Computed values

Crystal  Symmetry  Method  Near-Fermi-level density of states (DOS, window half-width ≈ 0.2 eV) [states/eV per atom]
TiRu2CN2  Cm  rev-vdW-DF2  0.553